First-principles data

With DFT (r2SCAN), we obtain for the substitutional-interstitial Ru-H pair (Ru on the Cu site) in copper (Cu) (Fm-3m) (separated by 4.01 Å, 1 host atom adjacent to both, 6 Cu around H, 108-site supercell) (remark: not checked against measurements) a binding energy of the complex (positive if association is favoured) of 0.040 eV.